{"compound": "Hf2ZrO3", "space_group": "P-62m", "method": "r2SCAN meta-GGA", "cell volume per atom [Å3/atom]": 13}